hybrid DFT (HSE06) gives NaSr2NpO6 (P21/c) a computed minimum vertical gap between the valence and conduction bands of 3.19 eV, a computed E_g (with SOC) of 2.87 eV and a computed smallest same-k valence-to-conduction gap with SOC of 2.87 eV.

hybrid DFT (HSE06) gives SrCaS₂ (P4/mmm) a computed minimum vertical gap between the valence and conduction bands of 3.41 eV and a computed E_g (with SOC) of 3.37 eV.

r²SCAN+U gives LiCoScF₆ (P3̄1c) a computed minimum vertical gap between the valence and conduction bands of 4.09 eV.

r²SCAN+U predicts that Nd₂ZnMnO₆ (C2/m) (remark: 4f levels left out) has a computed minimum vertical gap between the valence and conduction bands of 2.53 eV.